Computed values

formula  system  theory  remark  ΔPE at 697 fs [eV]
clean (110)-oriented tungsten surface  one impact of a neutral 35 eV Ar atom, incident along the normal, aimed at a point 0.1 Å from the middle of the widest gap between the top atoms, on a line that passes 1.57 Å from W at the top and 1.73 Å from W at the top, slab at 0 K, depths below the host's highest atom, negative above it  r2SCAN molecular dynamics  one trajectory, not a mean  7.04